Calculated properties

In the lab, CoFe2O4 (Fd-3m) shows a = 8.39 Å (spinel, 298 K) and a density of 5.32 g/cm³ (inverse spinel).
Q: What does DFT-PBE give for CoFe2O4 (space group Fd-3m)?
A: The lattice constant a is 8.137 Å, the volumetric mass density is 5.785 g/cc, the average nearest-neighbor distance is 1.929 Å and the average distance from Fe to its 6 nearest neighbors is 1.946 Å.